First-principles data

Within r2SCAN, LaIrPdSi2 [I-4m2] is found to have a resistivity times mean free path along worst axis of 16.8 ×10⁻¹⁶ Ω m². Hf2Ti3Ir [P63/mmc] was studied in r2SCAN, where its nearest neighbours (Ti–Ir) equals 2.61 Å and its nearest neighbours (Hf–Ti) equals 3.02 Å. NbNiSn [F-43m] was studied in r2SCAN, where its electrons per atom (filled shells, Sn 5p) equals 3.0 and its band centre from the Fermi level (filled shells, Sn 5p) equals -3.89 eV. Ag2As3Se6 [C2/m] was studied in r2SCAN, where its absorption of a small sphere in water (400 to 700 nm) equals 5.7 μm²/μm³ and its absorption of a small sphere in water (700 to 1350 nm) equals 2.5 μm²/μm³. Within r2SCAN, SrPdGe [P213] is found to have an elastic constant (C11) of 80.8 GPa, an elastic constant (C12) of 61.5 GPa and an elastic constant (C44) of 27.0 GPa. In3TeI7 [P3m1] was studied in r2SCAN+rVV10, where its band centre from the valence band top (filled shells, Te 5p) equals -1.39 eV, its electrons per atom (filled shells, I 5p) equals 5.2 and its band centre from the valence band top (filled shells, I 5p) equals -1.56 eV. Within r2SCAN, B2 YMg [Pm-3m] is found to have an interband ε2 (0.5 eV) of 21, an interband ε2 (0.75 eV) of 17, an interband ε2 (1 eV) of 14, an interband ε2 (1.25 eV) of 17, an interband ε2 (1.5 eV) of 24 and an interband ε2 (2 eV) of 17. Within r2SCAN+rVV10 shifted to the HSE06 gap, BaTcO4I [C2/m] is found to have a calculated onset above band gap of 0.13 eV, an onset of direct absorption at 10 per μm of 2.07 eV, a direct absorption at 589 nm of 13 per μm and an efficiency of an ideal solar cell 0.5 μm thick by direct absorption of 26.9 %.